Simulation summary

1. c-indium oxide, Tc_In defect, charge +2, spin 1, on the In site with 6 O at a mean 2.19 Å, about C2 symmetry, nucleus: In with 6 O at 2.10 to 2.32 Å, 3.87 Å from the atom with the most spin, mean of 2 alike: r2SCAN on HSE06 geometries quadrupolar coupling constant C_Q of ¹¹⁵In -163 MHz, net spin within the atom's Voronoi cell 0.001 electrons